{"compound": "Sr3Pd2Si4", "space_group": "C2/m", "method": "DFT-r2SCAN", "T_lum (film thickness 10 nm) [%]": 41}
{"compound": "YTe₂S", "space_group": "Cmcm, #63", "method": "r²SCAN+rVV10", "T_lum (film thickness 10 nm) [%]": 51}
{"compound": "BaSrCu₂Ge₂", "space_group": "P3̄m1, #164", "method": "DFT-r2SCAN", "T_lum (film thickness 10 nm) [%]": 43}
{"compound": "TaSe₂", "space_group": "R3̄m, #166", "method": "r²SCAN+rVV10", "T_lum (film thickness 10 nm) [%]": 60}
{"compound": "Sr₃Pd₄Sn₄", "space_group": "Immm, #71", "method": "DFT-r2SCAN", "T_lum (film thickness 10 nm) [%]": 44}
{"compound": "Mg₂GeBi", "space_group": "R3m, #160", "method": "r²SCAN+rVV10", "T_lum (film thickness 10 nm) [%]": 35}
{"compound": "AuZr₂O₂", "space_group": "I4/mmm, #139", "method": "DFT-r2SCAN", "T_lum (film thickness 10 nm) [%]": 59}
{"compound": "CaMgPt₂Ga₂", "space_group": "P3̄m1, #164", "method": "DFT-r2SCAN", "T_lum (film thickness 10 nm) [%]": 37}
{"compound": "Sr₃Pt₂Ge₂", "space_group": "Immm, #71", "method": "DFT-r2SCAN", "T_lum (film thickness 10 nm) [%]": 33}
{"compound": "SrCaNi2P2", "space_group": "P-3m1", "method": "DFT-r2SCAN", "T_lum (film thickness 10 nm) [%]": 45}
{"compound": "Sc₄PbC₂Bi", "space_group": "P6̄m2, #187", "method": "DFT-r2SCAN", "T_lum (film thickness 10 nm) [%]": 29}
{"compound": "Y₄C₂BiSb", "space_group": "P6̄m2, #187", "method": "DFT-r2SCAN", "T_lum (film thickness 10 nm) [%]": 32}
{"compound": "AuAsSe", "space_group": "P1", "method": "DFT-r2SCAN", "T_lum (film thickness 10 nm) [%]": 37}
{"compound": "Mg₂ZrNb₃N₆", "space_group": "C2/m, #12", "method": "DFT-r2SCAN", "T_lum (film thickness 10 nm) [%]": 45}
{"compound": "anti-ThCr2Si2-type Ho₂BiO₂", "method": "DFT-r2SCAN", "T_lum (film thickness 10 nm) [%]": 82}
{"compound": "AuHfN", "space_group": "Pmmn, #59", "method": "DFT-r2SCAN", "T_lum (film thickness 10 nm) [%]": 46}
{"compound": "Ac₂SI₂", "space_group": "R3̄m, #166", "method": "r²SCAN+rVV10", "T_lum (film thickness 10 nm) [%]": 65}
{"compound": "AgTeBr4", "space_group": "Cccm", "method": "r²SCAN+rVV10", "T_lum (film thickness 10 nm) [%]": 65}
{"compound": "SrCaRh2N2", "space_group": "P-4m2", "method": "DFT-r2SCAN", "T_lum (film thickness 10 nm) [%]": 52}
{"compound": "SrSnN", "space_group": "P4/nmm, #129", "method": "DFT-r2SCAN", "T_lum (film thickness 10 nm) [%]": 58}
{"compound": "Ba₂Ir₃", "space_group": "Cmce, #64", "method": "DFT-r2SCAN", "T_lum (film thickness 10 nm) [%]": 24}
{"compound": "SrLa3O4Se3", "space_group": "Amm2", "method": "DFT-r2SCAN", "T_lum (film thickness 10 nm) [%]": 72}
{"compound": "SrPt₃Al₂", "space_group": "P6/mmm, #191", "method": "DFT-r2SCAN", "T_lum (film thickness 10 nm) [%]": 31}
{"compound": "CuAlAsO", "space_group": "P4/nmm, #129", "method": "DFT-r2SCAN", "T_lum (film thickness 10 nm) [%]": 26}